r2SCAN+rVV10 predicts that rhombohedral Cr$_2$Te$_2$Se in R$\bar{3}$m, rhombohedral has a modulus of rigidity of 23.3 GPa, a Young's modulus of elasticity of 57.7 GPa, a negative ratio of transverse to axial strain of 0.24, a mass density of 6.13 g/cm3, a bulk modulus under hydrostatic loading of 32.0 GPa and an elastic anisotropy (universal index) of 2.0.